{"formula": "B2 NiAl", "case": "under biaxial strain of +1.5% in the (001) plane", "xc": "r2SCAN", "DOS within ~0.2 eV of EF [states/eV per atom]": 0.413, "⟨vF⟩ [10⁵ m/s]": 7.369, "average in-plane stress (σxx + σyy)/2 (tensile > 0) [GPa]": 2.668}
{"formula": "In2VPO8", "sg": "#38", "case": "under biaxial strain of +2.4% in the (001) plane", "xc": "HSEsol", "theoretical minimum vertical band gap [eV]": 4.505}
{"formula": "Cd3Hg2S3Se2", "sg": "R3m", "case": "-1.5% biaxial strain in the (0001) plane", "xc": "PBE", "theoretical VBM–CBM gap [eV]": 0.0}
{"formula": "WTaS2Te2", "case": "sheet", "xc": "PET-OMat-S (machine-learned potential)", "enthalpy of formation [eV per atom]": -0.5}
{"formula": "MgLuIn3Tl3", "sg": "#115", "xc": "PET-OMat-S (machine-learned potential)", "K0 [GPa]": 39}
{"formula": "WMoO4", "sg": "P2/c", "xc": "PBE", "DOS within ~0.4 eV of EF [states/eV per atom]": 0.360}
{"formula": "3C-SiC", "sg": "F-43m", "xc": "Tersoff (force field)", "total-energy difference E − E_P3m1 [meV per atom]": -489.9}
{"formula": "wurtzite GaN", "sg": "P63mc", "case": "on the lattice of AlN", "experiment": "unstrained GaN (wurtzite, P63mc): static permittivity = 9", "xc": "LDA", "low-frequency dielectric constant": 9}
{"formula": "TaW2N3", "sg": "#38", "case": "under biaxial strain of +3% in the (100) plane", "xc": "MACE-MPA-0 (machine-learned potential)", "strain energy [meV per atom]": 37.79, "average in-plane stress (σxx + σyy)/2 (tensile > 0) [GPa]": 17.58}
{"formula": "Cd6SeSTe4", "sg": "#143", "case": "+2.4% uniaxial deformation along [1-100]", "xc": "LDA", "volume [Å³/atom]": 31}
{"formula": "PbCl2", "sg": "#225", "case": "-1.5% uniaxial deformation along [110]", "experiment": "unstrained PbCl2 (orthorhombic, Pnma): band gap = 4.86 eV (5 K, from n=1 and n=2 excitons, assumed hydrogenic, exciton series)", "xc": "GW (G0W0 from PBEsol)", "theoretical VBM–CBM gap [eV]": 4.5}
{"formula": "L21 Ni2MnGa", "xc": "PBEsol", "volume [Å³/atom]": 12}